monoclinic gallium sesquioxide, complex of N replacing O and Ca replacing Ga, charge +3, spin 1/2, on the O site with 3 Ga at a mean 1.91 Å and the Ga site with 6 O at a mean 2.00 Å, about C1 symmetry, nucleus: Ga with 4 O at 1.77 to 2.02 Å, 2.6 Å from the atom with the most spin / DD-PBE0 on HSE06 geometries (remark: the isotropic part lacks core polarization) / isotropic hyperfine parameter a(⁶⁹Ga) 59.7 MHz / axial hyperfine coupling constant b of ⁶⁹Ga (with A∥ = a + 2b) 5.60 MHz
alpha-gallium mononitride, Rh interstitial, charge +2, spin 1/2, about Cs symmetry, nucleus: Ga with 4 N at 1.93 to 2.01 Å, 4.14 Å from the atom with the most spin, mean of 2 alike / HSE06 (remark: the isotropic part lacks core polarization) / isotropic hyperfine parameter a(⁶⁹Ga) 29.3 MHz / axial hyperfine coupling constant b of ⁶⁹Ga (with A∥ = a + 2b) 1.80 MHz